gas-phase dissociative electron attachment e⁻ + AuCl(CNMe) → Au(CNMe)⁻ (as loosely held pieces) + Cl, CNMe: methyl isocyanide by r2SCAN-D4//ωB97X-D3(BJ) (remark: not checked against measurements) => thermochemical threshold Eth(0 K) 3.33 eV
a-HfO2 with a surface OH coverage of 6.7 per nm², reaction O-H* + MoOF4 → O-MoOF3* + HF, cell footprint 1.19 nm² by r2SCAN+rVV10 (remark: not checked against measurements; one patch of a glass that a learned potential made) => reaction energy with the products still adsorbed, referenced to the separated reactants -1.47 eV, net reaction energy with reactants and products at infinite separation -0.68 eV, annealed-surface reaction energy, separated reactants to separated products -1.46 eV, ΔE_des (gaseous product) 0.79 eV
amorphous Ga2O3, O atom (neighbours Ga at 1.81 Å (which has 4 O), Ga at 1.84 Å (5 O), Ga at 1.90 Å (5 O)), defect-free, quenched sample 1, 1 eV broadening, energy scale calibrated to ZnO's measured peak by r2SCAN with a full core hole (remark: such values missed their lab check; a learned potential made the glass) => O K-edge onset energy (σ = 0.25 Mb) 533.11 eV, centroid energy of the O K-edge absorption spectrum between 528 and 548 eV 539.29 eV, O K-edge NEXAFS peak position (1st of 2) 534.9 eV, O K-edge NEXAFS peak energy (2nd peak out of 2) 542.2 eV
zinc-blende Ge0.5Si0.5, Mn replacing Ge by r2SCAN with HSE06 band edges (remark: less sure for a partly filled d or f shell; this method missed its lab check) => (0/−) level relative to the valence band maximum 0.57 eV, (0/−) level's depth below the conduction band minimum 0.52 eV
ruthenium (P63/mmc, no. 194), interstitial boron atom at an I₂-type stacking fault on (0001) by DFT (r2SCAN) => QTAIM charge of B at the energetically most favorable site in the fault -0.14 e, nearest-neighbour distance of B at the lowest-energy site in the fault 2.054 angstrom, Bader charge of B far from the fault -0.12 e, shortest bond length of B in the bulk-like region away from the fault 2.018 angstrom, relaxation volume far from the fault 8.7 Å^3
amorphous 1:3:6 indium-gallium-zinc oxide, Ga atom (neighbours O at 1.81, 1.82 and 1.82 Å; nearest metal Ga at 2.78 Å; 1.75 Å from the defect) at an O vacancy (charge +1; the missing O was bonded to 2 Ga and 1 Zn; nearest metals Ga at 1.7 Å, Ga at 1.8 Å, Zn at 2.6 Å, Zn at 3.2 Å and Ga at 3.3 Å) by LAK on r2SCAN geometries (remark: a learned potential made the glass; this form is never the stable one in HSE06) => s-projected atomic spin population (PAW sphere) 0.037 electrons, spin-up minus spin-down p occupancy of the atom's PAW sphere 0.079 electrons, local d spin magnetization in the PAW sphere 0.013 electrons
bare, unpassivated (110) RuAl, Cl atom (in Cl4Mo; bonded to Mo, and to Al and Ru of the surface) of reacted MoCl5 (split into Cl4Mo (on Al and Ru) and Cl (on Al and Ru)), 1.00 nm⁻² coverage by PBEsol ΔSCF on r2SCAN+rVV10 geometries (remark: its lab check passed, but had no case like this; other products may be lower) => Cl 2p3/2 XPS peak position on a Fermi-referenced binding-energy scale calibrated with one measured line 198.85 eV
Rh2Ga9 intermetallic (Pc, no. 7), relaxed using the r2SCAN functional, b the shortest axis and c the longest by r2SCAN + SOC + Boltzmann transport with a constant mean free path (remark: the same calculation in r2SCAN missed its lab check) => 295 K Hall concentration (unsigned, from the mean Hall coefficient) 8.34 ×10²² cm⁻³, Hall mobility at 295 K normalized to a 1 nm mean free path 0.244 cm² V⁻¹ s⁻¹
Cl on O's site in amorphous In-Ga-Zn oxide (In:Ga:Zn = 1:3:2), at an O site originally bonded to Ga at 1.82 Å, Ga at 1.88 Å, Zn at 1.94 Å by HISS (remark: a learned potential made the glass; not checked against measurements; one site in one model; the ion has left its site, so it's more like an interstitial near a neutral vacancy) => (+/−) level's depth below the conduction band minimum -0.07 eV
aqueous [Co(NH3)2(OH)(H2O)3]⁺, octahedral, quartet by B3LYP-D4/C-PCM with no outer waters => d(Co–NH3) 2.169 angstrom, Co–OH bond length 1.970 angstrom, shortest cobalt–water bond length 2.223 angstrom, greatest cobalt–oxygen bond length to an aqua ligand 2.245 angstrom
gaseous Mg(NH2)(OtBu), name: amido(tert-butoxo)magnesium by ωB97X-D3(BJ) => zero-point energy correction 4.079 eV
Nb2InC MAX phase (P63/mmc), r2SCAN structure by HSE06 + Boltzmann transport with a constant mean free path (remark: the same calculation in r2SCAN missed its lab check) => 295 K Hall concentration (unsigned, from the mean Hall coefficient) 6.30 ×10²² cm⁻³, Hall mobility at 295 K normalized to a 1 nm mean free path 0.663 cm² V⁻¹ s⁻¹
rutile-phase TiO2 containing 4 Ga in place of Ti and 2 vacant O sites per 8 formula units, energetically most favorable arrangement found, stress-free (P1), referred to the ideal rutile cell with a ≤ b by PBEsol on r2SCAN+rVV10 geometries (remark: not checked against measurements; the rutile cell is probably only metastable) => a-axis Born effective charge averaged over the Ti atoms 5.30 e, mean titanium dynamical effective charge along the b axis 5.40 e, average Born effective charge of Ti along the c axis 6.07 e, a-axis Born effective charge averaged over the Ga atoms 3.12 e, mean gallium dynamical effective charge along the b axis 3.23 e, average Born effective charge of Ga along the c axis 3.57 e
transition state of the gas-phase protolysis Pt(acac)2 + N2H4 → Pt(NH2NH)(acac) + Hacac, singlet path; Hacac: acetylacetone (enol), acac: acetylacetonate by ωB97X-D3(BJ) => absolute frequency of the imaginary mode 74 cm⁻¹, platinum–hydrogen interatomic distance for the additional bond joining the reactants 2.15 angstrom, Mayer bond order of the extra platinum–hydrogen bond connecting the two reactant fragments 0.20, net charge of the first reactant fragment from Hirshfeld population analysis 0.12 e
O-deficient, La-doped monoclinic Hf0.75Zr0.25O2 (P21/c), 12.5% of cation sites holding La and 3.12% of O sites empty for charge neutrality, cell and ions relaxed to zero stress, single Hf21Zr7La4O62 SQS cell by r2SCAN+rVV10 => mean BEC of La 4.27 e, mean BEC of Hf 5.12 e, mean BEC of Zr 5.15 e, mean BEC of O -2.59 e
t-ZrO2 (110) slab in vacuum (P42/nmc, 6 cation layers), reference cell for hkl: 3.6 × 3.6 × 5.2 Å, adsorbate loading per face: 2 HF per 26 Å² by r2SCAN+rVV10 (remark: not checked against measurements) => separation of cation layers 1 and 2 (layer 1 outermost, mean of the two faces) 2.549 angstrom, separation of cation layers 2 and 3 (layer 1 outermost, mean of the two faces) 2.537 angstrom, separation of cation layers 3 and 4 (layer 1 outermost, mean of the two faces) 2.543 angstrom
binding of neutral C5H8O2 to [Sn(OH)4(H2O)2] in water yielding [Sn(C5H7O2)(OH)3(H2O)] and 2 H2O, ligand, in any protonation state: acetylacetonate by ωB97M-V/SMD//B3LYP-D4 with 12 explicit outer waters (remark: not checked against measurements, and ωB97M-V/SMD's mean absolute error on binding constants is 1.8 log units) => logarithmic equilibrium constant log K at 25 °C 4.1, ΔG°_rxn(25 °C) -23.6 kJ mol⁻¹
a single Ru adatom on bare TaC(100) by rev-vdW-DF2 (remark: the same calculation in r2SCAN+rVV10 missed its lab check on barriers) => hopping diffusion barrier E_hop along the lowest-barrier direction 0.191 eV
gas-phase reaction TaF4(NMe2) → TaHF4 + MeN=CH2 by transition-state theory on CCSD(T)//PBE0-D3(BJ) (remark: not checked against measurements; the saddle lies below the separated products) => log10 of the HPL rate constant k∞ in s⁻¹ at 200 °C -8.0, log10 of the HPL rate constant k∞ in s⁻¹ at 300 °C -4.3, log10 of the HPL rate constant k∞ in s⁻¹ at 400 °C -1.7
hydrogen-terminated silicon (110) surface with one H atom on each topmost Si, butanethiol adsorbed, in-plane cell area 1.25 nm², pressure of the gas 10 Pa by transition-state theory on r2SCAN+rVV10 (remark: not checked against measurements) => log10(equilibrium coverage) of the molecularly adsorbed species at 250 °C, as a fraction of sites and with reactions neglected -9.4
Kr + Sb system (two neutral atoms in free space), zero of energy at infinitely separated atoms, lowest electronic state obtained by scalar-relativistic PBE0 (remark: not checked against measurements) => pair potential V(r) at r = 1.3 Å 72.45 eV, pair potential V(r) at r = 1.4 Å 50.51 eV, pair potential V(r) at r = 1.5 Å 35.26 eV, pair potential V(r) at r = 1.6 Å 24.64 eV, pair potential V(r) at r = 1.8 Å 12.17 eV, pair potential V(r) at r = 2 Å 6.229 eV
a-InGaZnO4 cooled at a rate of 270 × 10¹² K/s, O atom (bonded to 2 In, 1 Ga and 1 Zn; 3.66 Å from the defect) at an O vacancy (charge 0; the missing O was bonded to 2 In and 1 Ga; nearest metals In at 1.7 Å, In at 1.8 Å, Ga at 2.4 Å, Ga at 3.5 Å and In at 3.7 Å) by HSE06 on r2SCAN geometries (remark: such values missed their lab check; a learned potential made the glass; includes a lasting rearrangement of the glass) => ¹⁷O NMR quadrupolar coupling parameter C_Q 2.31 MHz
MoO2H⁺(g) dissociating from its rearranged geometry to MoO2(g) and H⁺(g) by ωB97M-V//ωB97X-D3(BJ) (remark: not checked against measurements; unsure, as CCSD(T) disagrees) => fragmentation energy at 0 K 8.68 eV
CH2OH adsorbed on Co(0001) by r2SCAN+rVV10//rev-vdW-DF2 (remark: the same calculation in rev-vdW-DF2 missed its lab check) => formation energy E_f with respect to gaseous CH4, H2O and H2 1.16 eV
excess Ru atom in non-crystalline Zn2SiO4, charge q = +4, EF − E_VBM = Eg/2, mean of the per-cell minimum-energy sites by DFT (r2SCAN) (remark: not checked against measurements; a learned potential made the glass) => formation energy with μ_Ru = E(bulk Ru) 3.35 eV, E_sol vs. isolated Ru atom -2.92 eV
a-Si3N4 with 4.3 NH2/nm² and 4.3 NH/nm², H2O adsorbed on a full inhibitor layer of CF3COOH (bound by CF3COOH + NH2* → C2O2F3* + NH3; 3.4 per nm²), in-plane cell area 1.16 nm², pressure of the gas 10 Pa by transition-state theory on r2SCAN+rVV10 (remark: this method missed its lab check on layers' densities and losses; one patch of a glass that a learned potential made; the slab has a lower form) => log10(equilibrium coverage) of the molecularly adsorbed species at 250 °C, as a fraction of sites and with reactions neglected -5.6
excess Fe atom in non-crystalline SiO2, charge q = +3, EF − E_VBM = Eg/2, mean of the per-cell minimum-energy sites by DFT (r2SCAN) (remark: not checked against measurements; a learned potential made the glass) => formation energy with μ_Fe = E(bulk Fe) 7.63 eV, E_sol vs. isolated Fe atom 3.01 eV
tungsten disilicide (I4/mmm, no. 139), vacancy-mediated migration of Pt, substituting for W, as a complex with a vacant W site by DFT (r2SCAN) => Bader charge on Pt at the saddle point -1.43 e, magnetic moment of Pt at the transition state 0.0 μ_B, saddle-point relaxation volume 12.1 Å^3, nearest platinum-silicon distance at the transition state 2.48 angstrom, nearest platinum-tungsten distance at the transition state 2.96 angstrom
Zn/Ni(111) adlayer system with atomic Zn, 0.85 nm² of surface per periodic cell by rev-vdW-DF2 (remark: not checked against measurements; lies above a mixture of thinner and denser layers in rev-vdW-DF2) => average E_ads at 4.7 adsorbates/nm², negative for exothermic adsorption -1.55 eV, average E_ads at 7.1 adsorbates/nm², negative for exothermic adsorption -1.62 eV, average E_ads at 9.4 adsorbates/nm², negative for exothermic adsorption -1.63 eV
amorphous In-Ga-Zn oxide (In:Ga:Zn = 1:1:4), O atom (bonded to 1 Ga and 3 Zn; 2.63 Å from the defect) at an O vacancy holding one H (charge -1; as H on metal; the missing O was bonded to 1 Ga and 3 Zn; nearest metals Ga at 1.7 Å, Zn at 2.0 Å, Zn at 2.5 Å, Zn at 2.6 Å and Zn at 3.3 Å) by HSE06 on r2SCAN geometries (remark: such values missed their lab check; a learned potential made the glass; it may ionize in a larger cell; metals trap two of the electrons, and in HSE06 such forms are almost never as stable as charge +1; includes a lasting rearrangement of the glass) => ¹⁷O NMR quadrupolar coupling parameter C_Q -3.05 MHz
the reaction MoO(OH)I2* → MoO2I2* + H* on Mo(111) by r2SCAN+rVV10//rev-vdW-DF2 (remark: this method puts whole depositions too far uphill; a bond is so stretched that an adsorbate may be little more than its pieces) => reaction energy for separately adsorbed reactants and products -0.66 eV
CoCp2 adsorbed on Co/Si-terminated CoSi(100) precovered with 20.5 Co per nm², 1.56 nm² of surface per periodic cell by RPBE//rev-vdW-DF2 (remark: the same calculation in rev-vdW-DF2 missed its lab check on clean surfaces; may include the slab's own magnetism; it may split as it lands) => adsorption energy, with more negative values meaning stronger binding -0.28 eV, coverage-induced change in adsorption energy from the clean surface (positive if weaker) 0.02 eV